Computed values

PbMgO3 [R3c] by r2SCAN => lead 6s occupation number per atom 1.0, Pb 6s-band center vs. VBM (occupied states) -6.52 eV, lead 6p occupation number per atom 0.9, Pb 6p-band center vs. VBM (occupied states) -2.93 eV, oxygen 2p occupation number per atom 5.1, O 2p-band center vs. VBM (occupied states) -1.61 eV
rock-salt lead polonide by GW (G0W0 from r2SCAN) => theoretical smallest direct gap 0.71 eV, quasiparticle residue at the top of the valence band 0.77, QP renormalization factor Z_CBM 0.78
Pd₂RhSn [P4/mmm] by r2SCAN => shear modulus G 56.2 GPa, modulus of elasticity in tension 153 GPa, Poisson's ratio 0.36, volumetric mass density 11.5 g/cm^3, K 184 GPa, universal anisotropy index A^U 0.58
MnSc₂SnO₆ [R3] by r2SCAN+U => mean combined spin moment of each Mn atom and the polarization it induces 5 μB
Cs2SrCaCl6 [Fm-3m] by r2SCAN+rVV10 => cesium 5p occupation number per atom 6.0, Cs 5p-band center vs. VBM (occupied states) -6.00 eV, chlorine 3p occupation number per atom 5.8, Cl 3p-band center vs. VBM (occupied states) -0.87 eV
TaIr₂Pd [P4/mmm] by r2SCAN => elastic stiffness C11 463 GPa, elastic stiffness C12 215 GPa, elastic stiffness C13 234 GPa, elastic stiffness C33 466 GPa, elastic stiffness C44 194 GPa, elastic stiffness C66 188 GPa
YNbIr₂Sb₂ [Pmn2₁] by r2SCAN => E above hull 0.0 meV/atom, cohesive energy per atom 5.88 eV/atom, volumetric mass density 10.42 g/cm^3, formation energy per atom including spin-orbit coupling -0.879 eV/atom
Ba₂FeOsO₆ [R3̄m] by r2SCAN+U => distance between the nearest iron and oxygen atoms 1.96 angstrom, distance between the nearest osmium and oxygen atoms 1.96 angstrom, distance between the nearest barium and oxygen atoms 2.77 angstrom
YZr₂Rh₂ [I4/mmm] by r2SCAN => incompressibility 120 GPa
Sr3TeO6 [P21/c] by r2SCAN shifted to the HSE06 gap => refractive index n for 589 nm light polarised almost normal to the a–b plane 1.82, RI at 589 nm (along b) 1.84, refractive index for 589 nm light polarised at an angle of 5° to the a-axis 1.84
NiV₂Se₆ [C2/m] by r2SCAN+rVV10 => reflectance at 450 nm 42 %, reflectance at 550 nm 40 %, reflectance at 633 nm 43 %, reflectance at 650 nm 44 %
Zr₃Pd₂Pt [P2₁/m] by r2SCAN => Drude plasma energy ħΩ_p 2.57 eV, RMS Fermi velocity 2.63 ×10⁵ m/s, electrical resistivity times electron MFP 21.5 ×10⁻¹⁶ Ω m², minimum plasma energy ħω_p 2.32 eV, highest plasma frequency ωp in any direction 2.77 eV, electrical resistivity times electron mean free path (ρ·λ) for transport along the best axis 19.2 ×10⁻¹⁶ Ω m²
CaLaZnSn [F4̄3m] by r2SCAN => average volume per atom 27.8 Å3/atom
La₂Pd₄AgGe₃ [P4̄m2] by r2SCAN => reflectance at 450 nm 42 %, reflectance at 550 nm 47 %, reflectance at 633 nm 50 %, reflectance at 650 nm 51 %
Ba₄VN₄ [P1̄] by r2SCAN => elastic stiffness C44 21.3 GPa, elastic stiffness C55 29.3 GPa, elastic stiffness C66 20.0 GPa, elastic stiffness C14 -6.4 GPa, elastic stiffness C15 2.5 GPa, elastic stiffness C16 -3.9 GPa
Zn2Sn3O8 [C2/m] by r2SCAN => electron effective mass along [010] 0.25 mₑ, electron effective mass me* at 4° from c 0.26 mₑ, electron mass in a direction 4° away from the perpendicular to the b–c plane 0.30 mₑ
Zn₂GaCr₃Se₈ [R3̄m] by HSE06 => theoretical energy gap 1.23 eV
SrPt₂InSi [P4/nmm] by r2SCAN => strontium 4d density of states at the Fermi energy per eV per strontium atom 0.47, platinum 5d density of states at the Fermi energy per eV per platinum atom 0.30, indium 5s density of states at the Fermi energy per eV per indium atom 0.051, indium 5p density of states at the Fermi energy per eV per indium atom 0.63, silicon 3p density of states at the Fermi energy per eV per silicon atom 0.43
KCuSbCl₆ [P1] by r2SCAN+rVV10 => distance between the nearest copper and chlorine atoms 2.25 angstrom, distance between the nearest antimony and chlorine atoms 2.46 angstrom, distance between the nearest potassium and chlorine atoms 3.08 angstrom
K₄LiPa₃Se₈ [R3̄m] by r2SCAN+rVV10 => density of states at the Fermi level 0.41 per eV per atom
Ba₂Be₂O(BO₃)₂ [P6̄c2] by r2SCAN shifted to the HSE06 gap => index of refraction at 589 nm for light polarized perpendicular to the c-axis 1.74, index of refraction along c at a wavelength of 589 nm 1.70
C₅H₈N₂O₂ [Pnma] by r2SCAN+rVV10 => conduction-band effective mass 12.00 mₑ
Fe₃Ir [Immm] by r2SCAN => local magnetic moment on Ir 0.83 μB
YZrPt₆ [P4/mmm] by r2SCAN => Im ε_inter at ħω = 3 eV 26, Im ε_inter at ħω = 5 eV 12
Sc2NiIn2Sn4 [Cmmm] by r2SCAN => theoretical Eg^SOC 0.00 eV
AgBiO2 [P21/m] by r2SCAN+rVV10 => silver 4d occupation number per atom 9.7, Ag 4d-band center vs. VBM (occupied states) -3.16 eV, bismuth 6s occupation number per atom 1.7, Bi 6s-band center vs. VBM (occupied states) -8.64 eV, bismuth 6p occupation number per atom 1.4, Bi 6p-band center vs. VBM (occupied states) -3.84 eV
Zr₂Mo₄C₃As₃ [C2/c] by r2SCAN => EFG Vzz (Zr) -3.83 ×10²¹ V/m², EFG asymmetry parameter η at the Zr site 0.14, magnitude of the Zr quadrupole coupling constant 16.3 MHz, highest ν_NQR(Zr) 4.87 MHz
GaAlGe [Pnma] by r2SCAN => distance between the nearest aluminum and germanium atoms 2.57 angstrom, distance between the nearest gallium and germanium atoms 2.64 angstrom
Sr₂Cu₃ZnAl₄ [P4̄m2] by r2SCAN => heat of formation -0.24 eV/atom
ErAlGe [Cmcm] by r2SCAN (remark: 4f levels left out) => theoretical energy gap 0.00 eV
C17H16Br2N2 [P-1] by r2SCAN+rVV10 => bromine 4p occupation number per atom 5.0, Br 4p-band center vs. VBM (occupied states) -2.92 eV
Ti₆VTe₂ [P6̄2m] by r2SCAN (remark: metallic, and in good metals electrons carry most of the heat) => bulk-to-shear modulus ratio 2.35, longitudinal wave velocity 5.42 km/s, transverse wave speed cT 2.82 km/s, average elastic wave velocity vm 3.16 km/s, characteristic Debye temperature Θ 359 K, κph,min 0.90 W/m-K